Simulation summary

When an In atom (bonded to 6 O at 2.06 to 2.25 Å) in amorphous InGaZnO_x (In/Ga/Zn molar ratio 2/1/1) (pristine, quenched model 6) is calculated with r²SCAN (remark: such values missed their lab check, which had only other elements; a learned potential made the glass), the ¹¹⁵In quadrupolar coupling constant C_Q is -261 MHz and the quadrupolar asymmetry parameter η_Q is 0.23.
We ran r²SCAN on an In atom (with a share of the trapped electrons; neighbours O at 2.08, 2.11, 2.21 and 2.42 Å; nearest metal In at 2.91 Å; 3.49 Å from the defect) at interstitial H (charge -1; as a hydroxyl; nearest metals Ga at 2.4 Å, In at 2.4 Å, Zn at 2.6 Å, In at 2.8 Å and In at 3.1 Å) in amorphous InGaZnO_x (In/Ga/Zn molar ratio 10/1/1) (remark: such values missed their lab check, which had only other elements; a learned potential made the glass; metals trap two of the electrons, and in HSE06 such forms are almost never as stable as charge +1; includes a lasting rearrangement of the glass; the sign means little, as η is near 1) and found that its ¹¹⁵In quadrupolar coupling constant C_Q is 113 MHz and its quadrupolar asymmetry parameter η_Q is 1.
We ran LAK on r²SCAN geometries on an In atom (with a share of the trapped electrons; neighbours O at 2.10, 2.12, 2.18 and 2.30 Å; nearest metal In at 2.87 Å; 5.38 Å from the defect) at interstitial H (charge -1; as a hydroxyl; nearest metals In at 2.6 Å, In at 2.7 Å, In at 3.0 Å, In at 3.1 Å and In at 3.2 Å) in In2O3 (amorphous) (remark: such values missed their lab check, which had only other elements; a learned potential made the glass; it may ionize in a larger cell; metals trap two of the electrons, and in HSE06 such forms are almost never as stable as charge +1; includes a lasting rearrangement of the glass; the sign means little, as η is near 1) and found that its ¹¹⁵In quadrupolar coupling constant C_Q is -181 MHz and its quadrupolar asymmetry parameter η_Q is 0.90.
We ran r²SCAN on an In atom (bonded to 5 O; 3.02 Å from the defect) at an O vacancy holding one H (charge -1; as H on metal; the missing O was bonded to 1 In, 1 Ga and 2 Zn; nearest metals Zn at 1.9 Å, Zn at 2.1 Å, In at 2.7 Å, Ga at 2.7 Å and Zn at 3.1 Å) in InGaZnO4 (amorphous) (remark: such values missed their lab check, which had only other elements; a learned potential made the glass; metals trap two of the electrons, and in HSE06 such forms are almost never as stable as charge +1) and found that its ¹¹⁵In quadrupolar coupling constant C_Q is 237 MHz and its quadrupolar asymmetry parameter η_Q is 0.56.
We ran HSE06 on r²SCAN geometries on an In atom (bonded to 6 O at 2.08 to 2.47 Å) in amorphous InGaZnO_x (In/Ga/Zn molar ratio 5/1/3) (pristine, quenched model 1) (remark: such values missed their lab check, which had only other elements; a learned potential made the glass) and found that its ¹¹⁵In quadrupolar coupling constant C_Q is 237 MHz.
We ran LAK on r²SCAN geometries on an In atom (bonded to 5 O at 2.12 to 2.36 Å) in amorphous InGaZnO_x (In/Ga/Zn molar ratio 4/2/3) (pristine, quenched model 5) (remark: such values missed their lab check, which had only other elements; a learned potential made the glass) and found that its ¹¹⁵In quadrupolar coupling constant C_Q is 265 MHz.
When an In atom (bonded to 6 O; 3.80 Å from the defect) at an O vacancy (charge 0; the missing O was bonded to 2 Ga and 1 Zn; nearest metals Ga at 1.3 Å, Ga at 1.3 Å, Zn at 3.0 Å, Zn at 3.0 Å and Zn at 3.5 Å) in amorphous InGaZnO_x (In/Ga/Zn molar ratio 1/3/6) is calculated with r²SCAN (remark: such values missed their lab check, which had only other elements; a learned potential made the glass; includes a lasting rearrangement of the glass), the ¹¹⁵In quadrupolar coupling constant C_Q is -232 MHz and the quadrupolar asymmetry parameter η_Q is 0.34.
When an In atom (bonded to 5 O; 2.78 Å from the defect) at an O vacancy holding two H (charge 0; as two H on metals; the missing O was bonded to 3 In and 1 Zn; nearest metals In at 2.1 Å, Zn at 2.1 Å, In at 2.2 Å, In at 2.6 Å and Zn at 2.9 Å) in a-In-Zn-O (cation ratio In:Zn = 1:3) is calculated with r²SCAN (remark: such values missed their lab check, which had only other elements; a learned potential made the glass), the ¹¹⁵In quadrupolar coupling constant C_Q is 205 MHz and the quadrupolar asymmetry parameter η_Q is 0.89.